Calculated properties

Formula & Symmetry & Functional & Result \\
\hline
Ti6Sn2As & P-62m & r2SCAN meta-GGA & Ti 3d electron count per atom (filled states) 3.0; DOS-weighted average of E − E_F over occupied Ti 3d states -1.47 eV; Sn 5s electron count per atom (filled states) 1.4; DOS-weighted average of E − E_F over occupied Sn 5s states -8.17 eV; Sn 5p electron count per atom (filled states) 3.2; DOS-weighted average of E − E_F over occupied Sn 5p states -2.93 eV \\
YIn2Sn & P4/mmm & r2SCAN meta-GGA & plasma frequency ω_p 6.68 eV; RMS Fermi velocity 9.95 ×10⁵ m/s; product of resistivity and mean free path 12.0 ×10⁻¹⁶ Ω m²; minimum plasma frequency 6.53 eV; maximum plasma frequency 6.99 eV; resistivity–mean free path product along the best axis 11.1 ×10⁻¹⁶ Ω m² \\
AgGa6Al5 & C2/m & r2SCAN meta-GGA & interband part of Im ε(ω) at a photon energy of 0.5 eV 183; interband part of Im ε(ω) at a photon energy of 0.75 eV 96; interband part of Im ε(ω) at a photon energy of 1 eV 60; interband part of Im ε(ω) at a photon energy of 1.25 eV 50; interband part of Im ε(ω) at a photon energy of 1.5 eV 46; interband part of Im ε(ω) at a photon energy of 2 eV 36 \\
inverse perovskite Ba3PbO & Pm-3m & r2SCAN+rVV10 & density of states at the Fermi level 0.023 per eV per atom \\